DFT results

Calculations on MgNi4As2 (211) in P42/mnm with r2SCAN yield a meta-GGA (r2SCAN) adsorption energy for *H of -0.67 eV, a DFT-r2SCAN CH3 adsorption energy of 0.40 eV and an atomic hydrogen adsorption energy minus CH3 adsorption energy from the r²SCAN meta-GGA of -1.07 eV.